Computed values

According to rev-vdW-DF2, Mn5As [Cmmm] (remark: doubtful) has a density of electronic states g(E) within roughly 0.2 eV on either side of the Fermi level of 0.918 states/eV per atom, an electron spin polarization in an energy window around E_F of 5.91 % and a largest atomic spin magnetic moment of 2.327 μB.

According to HSE06+D3(BJ), WZrS2Se2 [P3m1] (lattice fixed to that of WVS2Se2) has a density of electronic states g(E) within roughly 0.2 eV on either side of the Fermi level of 0.181 states/eV per atom.

According to GGA-PBEsol, Co4Pt5 [I4/mmm] has a density of electronic states g(E) within roughly 0.2 eV on either side of the Fermi level of 0.971 states/eV per atom, an electron spin polarization in an energy window around E_F of -44.18 %, a G_Hill of 105.3 GPa, an E_VRH of 277.1 GPa, an elastic stiffness c11 of 401.8 GPa and an elastic stiffness c12 of 127.0 GPa.

According to TM, La2BiSb [P4/mmm] has a density of electronic states g(E) within roughly 0.2 eV on either side of the Fermi level of 0.130 states/eV per atom.

According to r²SCAN, Zr2ZnGa3 [R-3m] has a density of electronic states g(E) within roughly 0.2 eV on either side of the Fermi level of 0.479 states/eV per atom, a ħω_p (directional average) of 2.555 eV, an intraband plasma energy for polarisation parallel to the basal plane of 2.631 eV, an ω_p ∥ c of 2.396 eV, a directionally averaged resistivity–mean free path product of 24.84 10⁻¹⁶ Ω m² and a ρλ perpendicular to the c-axis of 23.83 10⁻¹⁶ Ω m².

According to HSE, Y3ScIr4 [P4/mmm] has a density of electronic states g(E) within roughly 0.2 eV on either side of the Fermi level of 0.231 states/eV per atom.

At the optB86b-vdW level, Pt3CuAl2 [P4/mmm] (lattice fixed to that of Rh3CuAl2) shows a density of electronic states g(E) within roughly 0.2 eV on either side of the Fermi level of 0.377 states/eV per atom.

At the GGA-PBEsol level, TaAl5 [Cm] shows a density of electronic states g(E) within roughly 0.2 eV on either side of the Fermi level of 0.370 states/eV per atom, a ħω_p (directional average) of 5.676 eV and a directionally averaged resistivity–mean free path product of 11.99 10⁻¹⁶ Ω m².